Computed values

1. cubic TiRuIrAl (space group F-43m), (110) surface, t_film = 6.4 Å: DFT-r2SCAN work function φ 4.67 eV
2. monoclinic PtAg3 (space group C2/m), (010) surface, t_film = 5.7 Å: DFT-HSE06 (remark: doubtful) work function φ 4.34 eV
3. monoclinic Zr5S2 (space group C2/c), (001) surface, t_film = 15.9 Å: DFT (LDA) work function φ 3.84 eV
4. tetragonal Au2Cu2SnSb (space group I4mm), (100) surface, t_film = 4.2 Å: DFT-r2SCAN work function φ 4.13 eV
5. hexagonal ordered Nb2CSi0.5Ge0.5 (space group P-6m2), (11-20) surface, t_film = 4.8 Å: r²SCAN+D3(BJ) work function φ 4.07 eV
6. RuCuZn2 (space group Fm-3m), (110) surface, 8.3 Å film: rVV10 work function φ 4.83 eV
7. tetragonal MgNbZn2 (space group P4/mmm), (110) surface, t_film = 8.3 Å: DFT-r2SCAN work function φ 3.98 eV
8. orthorhombic V2Ru2Ga (space group Cmcm), (010) surface, t_film = 10.6 Å: DFT-HSE06 work function φ 5.13 eV
9. orthorhombic Mn2Rh3Si (space group Cmmm), (010) surface, t_film = 6.3 Å: DFT-HSE06 work function φ 4.61 eV
10. CuGa2Te4, (101) film, about 10 Å thick (on the ordered crystal's own axes), with Se for the outermost Te: v2-sregTM work function φ 5.46 eV
11. orthorhombic HfTi2N2 (space group Immm), (100) surface, t_film = 6.2 Å: r²SCAN+D3(BJ)-ATM+SOC work function φ 3.22 eV
12. BaCoSi2 (space group Pmmn), (100) surface, 9.7 Å film: DFT-r2SCAN work function φ 2.94 eV
13. monoclinic NbMo3S8 (space group Cm), two-dimensional (2D) nanosheet, 1 ML: DFT-r2SCAN work function φ 6.05 eV
14. CuPtSb (space group F-43m), (110) surface, 8.6 Å film: DFT-HSE06 work function φ 4.94 eV
15. Hf6CN2 (space group P-31m), (11-20) surface, 11.1 Å film: DFT (LDA) work function φ 3.45 eV
16. SnGeTe3 (space group P-31m), sheet, 2 layers: r²SCAN+rVV10 work function φ 4.94 eV
17. YbPb3, (111)-oriented film, ca. 8 Å thick, outermost lead exchanged for tin: DFT-HSE06 work function φ 3.72 eV
18. TiTa2Mo (space group Immm), (010) surface, 6.9 Å film: DFT (LDA) work function φ 4.89 eV
19. tetragonal Au6AgIn2 (space group P42/mnm), (100) surface, t_film = 13.3 Å: vdW-DF-cx work function φ 4.40 eV
20. tetragonal Ta3Ru4Al (space group P4/mmm), (110) surface, t_film = 10.8 Å: DFT-PBEsol work function φ 4.66 eV
21. hexagonal Ca3Pt2In3 (space group P-62m), (10-10) surface, t_film = 19.1 Å: optB88-vdW work function φ 3.13 eV
22. monoclinic Pt2Ni5Ga2 (space group C2/m), (100) surface, t_film = 10.5 Å: OFR2 work function φ 4.49 eV
23. rhombohedral CuAl3 (space group R-3m), (11-20) surface, t_film = 7.0 Å: optB86b-vdW work function φ 4.32 eV
24. orthorhombic Pd6Al5 (space group Immm), (001) surface, t_film = 19.3 Å: r²SCAN+rVV10+SOC work function φ 4.85 eV
25. rhombohedral PdAuIn (space group R-3m), (11-20) surface, t_film = 6.6 Å: HSEsol+SOC work function φ 4.58 eV
26. CuBi, In replacing Bi (11-fold site) in a sheet, 1/16 substitution: DFT-PBEsol (remark: doubtful) work function φ 3.84 eV
27. Au5Cu4, (001)-oriented film, ca. 7 Å thick, outermost gold exchanged for zinc: DFT-PBEsol work function φ 4.22 eV
28. IrPt4Ni5 (space group P4/mmm), (101) surface, 10.6 Å film: DFT-HSE06 (remark: doubtful) work function φ 4.49 eV
29. LaCo2Ga5 (space group Immm), (100) surface, 9.9 Å film: BEEF-vdW work function φ 4.39 eV
30. cubic MgZrPtAg (space group F-43m), (110) surface, t_film = 9.3 Å: mBEEF work function φ 4.03 eV
31. tetragonal Mg5Zn4 (space group I4/mmm), (100) surface, t_film = 4.4 Å: DFT-r2SCAN (remark: doubtful) work function φ 3.74 eV
32. orthorhombic TaVSi (space group Pnma), (001) surface, t_film = 11.8 Å: HSE12s work function φ 4.30 eV